First-principles data

formula  system  functional  remark  result
V_O with added N near the a-HfO2/a-InGaZn4O7 interface  z = 2.7 Å into amorphous InGaZn4O7, with z = 0 at interface 1  r2SCAN  one site in one model; the glass itself may hold the carrier; the passivant doesn't stay bonded at the defect; the defect moves or rebonds away from this site; includes a wider rearrangement of the stack; an unsure charge correction; its depth differs with its charge; the same calculation in HSE06 missed its lab check  +5/+4 trap level above the valence band edge of amorphous InGaZn4O7 0.86 eV
carbon interstitial near the heterointerface of an amorphous Al2O3 film on amorphous InGaZn4O7  3.5 Å into the amorphous InGaZn4O7 from interface 2, bonded to 3 O at charge +4, bonded to 1 In + 2 O at charge +2  HSE06  one site in one model; one charge is only metastable; the glass itself may hold the carrier; includes a wider rearrangement of the stack; not converged with the cell's size; this method missed its lab check  +4/+3 trap level above the valence band edge of amorphous InGaZn4O7 3.12 eV; E_CBM(a-InGaZn4O7) − ε(+4/+3) -0.65 eV; +4/+3 trap level above the valence band edge of amorphous Al2O3 3.32 eV; E_CBM(a-Al2O3) − ε(+4/+3) 2.12 eV